Q: What does r²SCAN on HSE06 geometries give for B on C's site next to Ge on Si's site in 4H-SiC [P63mc] (4H polytype, charge 0, spin 1/2, on the hexagonal site of Si and the quasi-cubic site of C, about C1 symmetry, nucleus: B with 3 Si at 1.91 to 1.98 Å and 1 Ge at 2.01 Å, part of the defect and with the most spin)?
A: The quadrupole coupling eQVzz/h of ¹¹B is 1.92 MHz and the net spin on the atom (in its Voronoi cell) is 0.281 electrons.

Task: estimate the r²SCAN on HSE06 geometries result for the Va_N–Mg_B complex in c-boron nitride (charge -1, spin 1/2, about Cs symmetry, nucleus: B with 3 N at 1.52 to 1.61 Å, 2.75 Å from the atom with the most spin, mean of 2 alike).
Answer: quadrupole coupling eQVzz/h of ¹¹B -0.73 MHz and net spin on the atom (in its Voronoi cell) 0.080 electrons